[r²SCAN] non-crystalline In-Zn oxide of metal composition In:Zn = 1:1, Zn atom (bonded to 4 O at 1.91 to 2.30 Å), melt-quench model no. 5, without defects (remark: such values missed their lab check; a learned potential made the glass): C_Q(⁶⁷Zn) = 36.4 MHz, ηQ = 0.27
[LAK on r2SCAN geometries] In-Ga-Zn oxide (amorphous, 1:3:6 metal atomic ratio), Zn atom (bonded to 4 O; to 5 O without the defect; 2.27 Å from the defect) at an O vacancy (charge +2; the missing O was bonded to 1 In, 1 Ga and 2 Zn; nearest metals Ga at 2.2 Å, Zn at 2.2 Å, Zn at 2.3 Å, In at 2.5 Å and Zn at 2.9 Å) (remark: such values missed their lab check; a learned potential made the glass): C_Q(⁶⁷Zn) = 34.5 MHz
[LAK on r2SCAN geometries] non-crystalline In-Zn oxide of metal composition In:Zn = 1:3, Zn atom (bonded to 4 O; 1.95 Å from the defect) at an O vacancy (charge +2; the missing O was bonded to 4 Zn; nearest metals Zn at 1.9 Å, Zn at 2.1 Å, Zn at 2.4 Å, Zn at 2.9 Å and Zn at 2.9 Å) (remark: such values missed their lab check; a learned potential made the glass; the sign means little, as η is near 1): C_Q(⁶⁷Zn) = 20.6 MHz
[r²SCAN] amorphous Ga-Zn oxide (Ga:Zn = 1:1), Zn atom (bonded to 4 O at 1.94 to 2.11 Å), defect-free, quenched sample 3 (remark: such values missed their lab check; a learned potential made the glass; the sign means little, as η is near 1): C_Q(⁶⁷Zn) = 28.4 MHz, ηQ = 0.97
[LAK on r2SCAN geometries] In-Ga-Zn oxide (amorphous, 1:1:2 metal atomic ratio), Zn atom (bonded to 4 O; 2.24 Å from the defect) at an O vacancy (charge +2; the missing O was bonded to 1 Ga and 3 Zn; nearest metals Zn at 2.2 Å, Zn at 2.3 Å, Zn at 2.3 Å, Ga at 2.7 Å and Zn at 3.2 Å) (remark: such values missed their lab check; a learned potential made the glass): C_Q(⁶⁷Zn) = 48.5 MHz
[HSE06 on r2SCAN geometries] non-crystalline Ga-Zn oxide of metal composition Ga:Zn = 1:5, Zn atom (bonded to 4 O; 3.70 Å from the defect) at an O vacancy with one H 2.3 Å away (charge -1; as H on metal; the missing O was bonded to 1 Ga and 3 Zn; the metals nearest to the vacant site are Zn at 1.3 Å, Ga at 1.5 Å, Zn at 2.0 Å, Zn at 2.4 Å and Zn at 3.5 Å) (remark: such values missed their lab check; a learned potential made the glass; metals trap two of the electrons, and in HSE06 such forms are almost never as stable as charge +1): C_Q(⁶⁷Zn) = 22.4 MHz
[HSE06 on r2SCAN geometries] In-Ga-Zn oxide (amorphous, 3:2:1 metal atomic ratio), Zn atom (bonded to 4 O at 1.89 to 1.95 Å), melt-quench model no. 8, without defects (remark: such values missed their lab check; a learned potential made the glass): C_Q(⁶⁷Zn) = 16.9 MHz
[LAK on r2SCAN geometries] amorphous Ga-Zn oxide (Ga:Zn = 1:2), Zn atom (bonded to 3 O; to 4 O without the defect; 2.55 Å from the defect) at an O vacancy holding one H (charge +1; as H on metal; the missing O was bonded to 1 Ga and 2 Zn; nearest metals Ga at 1.8 Å, Zn at 1.9 Å, Zn at 2.6 Å, Zn at 3.4 Å and Ga at 3.4 Å) (remark: such values missed their lab check; a learned potential made the glass): C_Q(⁶⁷Zn) = 53.3 MHz
[LAK on r2SCAN geometries] non-crystalline In-Zn oxide of metal composition In:Zn = 1:5, Zn atom (bonded to 4 O; 2.72 Å from the defect) at interstitial H (charge +1; as a hydroxyl; nearest metals Zn at 2.3 Å, Zn at 2.3 Å, Zn at 2.6 Å, Zn at 2.6 Å and Zn at 2.7 Å) (remark: such values missed their lab check; a learned potential made the glass): C_Q(⁶⁷Zn) = 19.3 MHz
[HSE06 on r2SCAN geometries] amorphous In-Ga-Zn oxide (In:Ga:Zn = 2:1:3), Zn atom (bonded to 4 O at 1.95 to 2.13 Å), defect-free, quenched sample 5 (remark: such values missed their lab check; a learned potential made the glass): C_Q(⁶⁷Zn) = 22.3 MHz
[r²SCAN] amorphous In-Ga-Zn oxide (In:Ga:Zn = 3:1:2), Zn atom (bonded to 4 O; 3.31 Å from the defect) at interstitial H (charge -1; as H on metal; nearest metals In at 1.9 Å, In at 2.0 Å, Zn at 2.3 Å, Zn at 2.8 Å and In at 3.2 Å) (remark: such values missed their lab check; a learned potential made the glass; usually not the lowest form at this charge): C_Q(⁶⁷Zn) = 10.9 MHz, ηQ = 0.72
[HSE06 on r2SCAN geometries] In-Ga-Zn oxide (amorphous, 5:1:6 metal atomic ratio), Zn atom (bonded to 3 O and 1 H; to 4 O without the defect; 1.89 Å from the defect) at an O vacancy holding one H (charge +1; as H on metal; the missing O was bonded to 4 Zn; nearest metals Zn at 1.9 Å, Zn at 1.9 Å, Zn at 1.9 Å, Zn at 2.2 Å and Ga at 3.4 Å) (remark: such values missed their lab check; a learned potential made the glass): C_Q(⁶⁷Zn) = 25.0 MHz
[r²SCAN] amorphous In-Ga-Zn oxide (In:Ga:Zn = 1:1:4), Zn atom (bonded to 4 O; to 5 O without the defect; 3.72 Å from the defect) at interstitial H (charge +1; as a hydroxyl; nearest metals Zn at 2.4 Å, In at 2.5 Å, Zn at 2.5 Å, In at 2.6 Å and Zn at 2.7 Å) (remark: such values missed their lab check; a learned potential made the glass; includes a lasting rearrangement of the glass): C_Q(⁶⁷Zn) = 22.5 MHz, ηQ = 0.83
[LAK on r2SCAN geometries] non-crystalline Ga-Zn oxide of metal composition Ga:Zn = 2:1, Zn atom (neighbours O at 1.95, 1.99, 2.01 and 2.02 Å; nearest metal Zn at 2.94 Å; 2.43 Å from the defect) at interstitial H (charge +1; as a hydroxyl; nearest metals Ga at 2.4 Å, Zn at 2.4 Å, Ga at 2.6 Å, Ga at 3.1 Å and Ga at 3.3 Å) (remark: such values missed their lab check; a learned potential made the glass): C_Q(⁶⁷Zn) = 35.5 MHz, ηQ = 0.27
[LAK on r2SCAN geometries] non-crystalline In-Zn oxide of metal composition In:Zn = 1:2, Zn atom (bonded to 5 O; to 4 O without the defect; 2.99 Å from the defect) at an O vacancy with one H 4.2 Å away (charge -1; as H on metal; the missing O was bonded to 2 In and 2 Zn; the metals nearest to the vacant site are In at 1.6 Å, Zn at 2.0 Å, Zn at 2.5 Å, In at 3.1 Å and Zn at 3.3 Å) (remark: such values missed their lab check; a learned potential made the glass; it may ionize in a larger cell; metals trap two of the electrons, and in HSE06 such forms are almost never as stable as charge +1): C_Q(⁶⁷Zn) = 24.0 MHz
[r²SCAN] non-crystalline In-Zn oxide of metal composition In:Zn = 2:1, Zn atom (bonded to 4 O at 1.90 to 2.09 Å) (the lower in coupling of 2 such), melt-quench model no. 7, without defects (remark: such values missed their lab check; a learned potential made the glass): C_Q(⁶⁷Zn) = -24.9 MHz, ηQ = 0.27